When monoclinic Ba2Mg2Te3Se (Pm) is calculated with HSE (remark: doubtful: it includes the strain energy of another functional's geometry), the BaMgTe2–BaMgSe2 mixing energy (R3m endmembers as reference) is 8.987 meV/atom.